Simulation summary

## Cu2Mn3TiS8 [R-3m]
r2SCAN meta-GGA results
average Bader volume of Cu: 13.4 Å^3
average Bader volume of Mn: 9.7 Å^3
average Bader volume of Ti: 8.9 Å^3
average Bader volume of S: 22.6 Å^3

## Cu5 In2 Mg1 [No. 123]
r2SCAN meta-GGA results
average Bader volume of Mg: 5.6 Å^3
average Bader volume of Cu: 14.9 Å^3
average Bader volume of In: 18.8 Å^3